Calculated properties

| compound | symmetry | system | method | remark | electron effective mass [m_e] | experiment |
|---|---|---|---|---|---|---|
| Cd3P2O8 | P-1, No. 2 | - | DFT (r2SCAN) | - | 0.40 | - |
| ZnTe | P6422, No. 181 | under 8 GPa pressure | DFT (r2SCAN) | - | 0.24 | ZnTe (F-43m) at ambient pressure: electron mass 0.12 m_e (average weighted mass) |
| C4H4N8 | P21/c, No. 14 | - | HISS | - | 1.54 | - |
| BeTe | F-43m | -2.4% uniaxial strain along [110] | WC | - | 0.35 | - |
| CsLiGeF6 | P312, No. 149 | - | hybrid DFT (HSE06) | - | 0.60 | - |
| Li3BiSe4 | I-42m, No. 121 | - | DFT (PBEsol) | doubtful | 0.52 | - |
| MgCN2 | R-3m, No. 166 | biaxial ε∥ = -0.5%, (11-20) plane | mBJ | doubtful | 1.00 | - |
| K2SrCdSb2 | P-4m2, No. 115 | in the unit cell of Rb2SrCdSb2 | hybrid DFT (HSE06) | - | 0.12 | - |
| Sc2YAlN4 | P4mm, No. 99 | - | HLE17 | - | 0.33 | - |
| SbGaS3 | R3m, No. 160 | - | vdW-DF2 | - | 0.42 | - |
| K2LiScBr6 | P4/mbm | - | DFT (PBEsol) | - | 0.96 | - |
| C12O12Ru4S4 | I-43m, No. 217 | - | r2SCAN+rVV10 | doubtful | 3.47 | - |
| CdGeTeO6 | P-31c | - | DFT (r2SCAN) | - | 0.28 | - |
| TlRbLa2O4 | P-6m2 | - | LDA (VWN) | doubtful | 1.91 | - |
| ordered Ba0.25Sr0.25Ca0.5Se2 | P422, No. 89 | - | PBEsol+D3(BJ) | - | 0.39 | - |
| YCl3 | Pmmn, No. 59 | - | hybrid DFT (HSE06) | - | 1.05 | - |
| zinc-blende MgSe | F-43m | +1.12% shear strain between [001] and [110] | WC | - | 0.18 | - |
| C18H10Cl2 | P-1, No. 2 | under 4 GPa pressure | rVV10 | doubtful: two programs disagree under rVV10 | 4.28 | - |
| RbAlBiH | R3m, No. 160 | - | TASK | - | 0.12 | - |
| ordered Ga0.5Al0.5Te0.375Se0.125S0.5 | P3m1, No. 156 | -3% strain applied along the [11-20] axis | rev-vdW-DF2 | doubtful | 0.48 | - |
| Ag7Zr6F31 | R-3 | - | r2SCAN+rVV10+SOC | - | 0.72 | - |
| scheelite CaWO4 | - | biaxial ε∥ = +2%, (100) plane | DFT (r2SCAN) | - | 3.15 | - |
| In2AlAs3 | Imm2, No. 44 | - | DFT-LDA | - | 0.03 | - |
| BeHg2SeTe2 | Imm2 | - | hybrid DFT (HSE06) | - | 0.08 | - |
| tetradymite-type Bi2Se2Te | - | +2.4% strain applied along the [0001] axis | rev-vdW-DF2 | - | 0.12 | - |
| Na2LiSbSe4 | I-4, No. 82 | in the unit cell of Na2LiPSe4 | DFT (PBEsol) | - | 0.68 | - |
| SbAuF6 | Fm-3m, No. 225 | - | mTASK | - | 0.51 | - |
| Ruddlesden-Popper Ba2SnO4 | I4/mmm | at 3 GPa | DFT (PBEsol) | - | 0.39 | - |
| Pb2CdBeS4 | P3m1, No. 156 | - | DFT-LDA | - | 0.87 | - |
| Bi4S3Te3 | Cm | +1.5% biaxial strain in the (0001) plane | r2SCAN+D3(BJ) | - | 0.25 | - |
| 2H-YCuO2 | - | biaxial ε∥ = -1.5%, (0001) plane | DFT-LDA | - | 0.67 | - |
| InSeI | P3m1, No. 156 | in the unit cell of InSeBr | DFT-LDA | - | 0.33 | - |